Computed values

Within LDA on r2SCAN+rVV10 geometries, a shorted FeCAP made of (001)-oriented Pca21 Hf0.5Zr0.5O2 and Mo(110) electrodes (8 cation planes thick, ordered alloy, bcc Mo strained to fit the film, abrupt single-domain model, polarization counted from cubic fluorite, with 1 O added for each outermost cation at its top interface) (remark: not checked against measurements) is found to have a ΦBn(P↑) − ΦBn(P↓), averaged over both interfaces of -0.07 eV and a Eup − E_down per unit area of -0.35 J/m^2.
the C2H6 adsorbate on Mo(321) was studied in rev-vdW-DF2, where its adsorption-induced change in zero-point energy equals 0 eV, its net charge of the adsorbed species by Bader analysis equals -0.05 e, its adsorbate-induced work function change, one adsorbate per 1.11 nm² equals -0.48 eV and its upper end of the adsorbate's harmonic vibrational spectrum equals 3023 cm⁻¹.
Within ωB97M-V//ωB97X-D3(BJ), the gas-phase dissociation GeH(SiH3)⁻ → GeH⁻ + SiH3 (remark: not checked against measurements) is found to have a fragmentation energy at 0 K of 2.90 eV.
O interstitial in amorphous In-Ga-Zn-O (In:Ga:Zn = 5:1:6) (at a site where it rests at charge 0 as a peroxide ion, with O bonded to Ga at 1.88 Å, In at 2.37 Å, and O bonded to Zn at 2.01 Å, Zn at 2.12 Å, In at 2.36 Å, Fermi level at the conduction band minimum, against ½O2) was studied in HISS (remark: a learned potential made the glass; not checked against measurements, and a related check on crystals missed; one site in one model), where its formation energy of the defect in the 0 charge state equals 1.41 eV.